diffusion of the interstitial O along the (114)[1-10] symmetric tilt grain boundary in C11b WSi2 was studied in r2SCAN (remark: not checked against measurements), where its segregation energy from the same defect in bulk WSi2 (negative if bound) equals -2.86 eV.
The etch step (*N)GeF3 + HF(g) → *NH + GeF4(g) (HF breaking the last Ge-N back bond; once the site has reacted with 2 HF; Ge in place of the reacting Si atom; the site also has a dative bond to *NH; the site also has a dative bond to *NH2) on NH2/NH-terminated β-Si3N4(0001) (6.0 NH2/nm², 6.0 NH/nm²) (in-plane cell area of 1.50 nm²) was studied in transition-state theory on HSE06-D3(BJ)//r2SCAN+rVV10 (remark: r2SCAN+rVV10 missed its lab check on barriers; a higher saddle may lie on the way; other bonds change too; the reference surface relaxed to a lower form), where its log10 of the rate of crossing the barrier in s⁻¹ (from the gas at 1 Torr, per free site, 250 °C) equals -6.5, its log10 of the rate of crossing the barrier in s⁻¹ (from the gas at 1 Torr, per free site, 600 °C) equals -2.3, its log10 of the rate constant of crossing the barrier in s⁻¹ (from the adsorbed state, 25 °C) equals -14.7, its log10 of the rate constant of crossing the barrier in s⁻¹ (from the adsorbed state, 250 °C) equals -2.4 and its log10 of the rate constant of crossing the barrier in s⁻¹ (from the adsorbed state, 600 °C) equals 4.2.
An O atom (bonded to 2 In and 1 Ga; 2.76 Å from the defect) at an O vacancy (charge +2; the missing O was bonded to 2 Ga and 1 Zn; nearest metals Ga at 1.8 Å, Zn at 1.9 Å, Ga at 2.7 Å, Ga at 2.7 Å and Ga at 3.4 Å) in a-In–Ga–Zn–O with cation ratio In:Ga:Zn = 2:1:1 was studied in r2SCAN (remark: not checked against measurements; a learned potential made the glass; without the cell's charged background, about 0.2 eV higher per unit of positive charge; with the core hole its sign may differ), where its initial-state O 1s binding-energy shift (relative to its element's mean in the defect-free film) equals -0.06 eV and its initial-state O 1s binding-energy shift (relative to the same atom without the defect) equals 0.14 eV.
Al(CH3)3 adsorbed on Mo(321) precovered with 6.3 Br per nm² (1.11 nm² cell) was studied in r2SCAN+rVV10//rev-vdW-DF2 (remark: the same calculation in rev-vdW-DF2 missed its lab check on clean surfaces; an adsorbed state may be short-lived), where its adsorption energy (negative if bound) equals -1.02 eV and its change in adsorption energy from the clean surface (positive if weaker) equals 1.82 eV.
Within RPBE//rev-vdW-DF2, the reaction Ti(CH3CH(CH3)O)2* → TiO(CH3CH(CH3)O)* + CH3CHCH3* on N/Ti-terminated TiN(100) (remark: the barrier may be too low, as DFT didn't follow the whole path) is found to have an activation barrier from the adsorbed reactant of 1.25 eV.
Within HSE06, a Fe-for-Ti substitution (Fe_Ti) in rutile titanium(IV) oxide (No. 136) (charge -1, spin 5/2, about D2h symmetry, nucleus: O with 2 Ti at 1.90 to 1.92 Å and 1 Fe at 2.00 Å, 2.0 Å from the atom with the most spin, mean of 4 alike) is found to have a net p spin on the atom (in its PAW sphere) of 0.084 electrons.
Within r2SCAN, the recoil ejection of O from the surface of monolayer of MoS2, then modified (S replaced by 2 O: 2.9 per nm²) (T = 0 K, cell area A = 1.40 nm², outward recoil ⊥ surface, outermost O bound to 1 surface Mo) (remark: not checked against measurements) is found to have a frozen-atom removal energy (to take neutral O far away with every atom frozen) of 6.32 eV.
Within DD-PBE0 on HSE06 geometries, a Zr–La defect pair (Zr_Al–La_Al) in alpha-aluminium oxide (No. 167) (charge 0, spin 1/2, about C3 symmetry, nucleus: Al with 6 O at 1.83 to 2.00 Å, 2.89 Å from the atom with the most spin, mean of 3 alike) (remark: the isotropic part lacks core polarization) is found to have an isotropic ²⁷Al hyperfine coupling a of 4.07 MHz and an axial ²⁷Al hyperfine coupling b (A∥ = a + 2b) of 0.49 MHz.